## Sc3ON2 (P63/mmc)
r2SCAN meta-GGA results
G-modulus: 123 GPa
Young's modulus of elasticity: 306 GPa

## Sr2NiNbO6 (I4/m, No. 87)
r2SCAN+U results
remark: the magnetic order is undecided
site magnetic moment (max.): 1.11 Bohr magnetons
magnetic polarization J: 0.10 T
magnitude of the spin polarisation P at the Fermi energy: 100 %
min(E_non-FM) − EFM: 0.0 meV per magnetic atom

## (110) Ga17As15 surface (I-43m, No. 217)
RPBE results
remark: relaxed again to a volume 9% larger than its try's
RPBE adsorption energy of CO: -0.45 eV

## MnCoC (P2_1/c, No. 14)
r2SCAN meta-GGA results
G-modulus: 82 GPa
Young's modulus of elasticity: 216 GPa

## Tm4RhIn (F-43m, No. 216), V_{In}⁰
r2SCAN meta-GGA results
remark: 4f moments left out
net magnetic moment of the vacancy supercell relative to the pristine supercell: 0.00 Bohr magnetons

## Sm2MnScO6 (P-1)
r2SCAN+U results
remark: 4f moments left out
min(E_non-FM) − EFM: -2 meV per magnetic atom

## Ca2LaMg2Ge2O8(AsO4) (Ibca, No. 73)
r2SCAN meta-GGA results
calculated density: 4.63 g cm⁻³
decomposition energy ΔEd (compound minus competing phases): -13 meV atom⁻¹
cohesive energy (E_coh): 5.49 eV/atom

## RbKCuVSe4 (C2, No. 5)
r2SCAN+rVV10 results
atomic volume: 27.7 Å³ per atom